Calculated properties

formula & space group & method & result \\
\hline
BaLaZnNbO6 & P1 & DFT-r2SCAN & refractive index n for polarisation along θ = 18° from z, φ = 139° from x 2.179; refractive index n for polarisation along θ = 75° from z, φ = −75° from x 2.191; refractive index n for polarisation along θ = 81° from z, φ = 18° from x 2.219 \\
BSeF & #160 & DFT-r2SCAN & ordinary index of refraction n$_o$ (E ⊥ c) 2.320; refractive index n$_c$ (E ∥ c) 1.604 \\
Sr4SbPO & I4mm & DFT-r2SCAN & ordinary index of refraction n$_o$ (E ⊥ c) 2.612; refractive index n$_c$ (E ∥ c) 2.547 \\
GaMg$_2$SbO$_6$ & #146 & DFT-r2SCAN & ordinary index of refraction n$_o$ (E ⊥ c) 1.914; refractive index n$_c$ (E ∥ c) 1.918 \\